First-principles data

Crystal	System	Method	Magnetic moment of the Mn solute [μB]
Mn at the Σ3 (111)[1-10] symmetric tilt grain boundary (coherent twin) in fcc Ir	substituting for Ir, 1.3 solute atoms per nm²	DFT (LDA)	2.36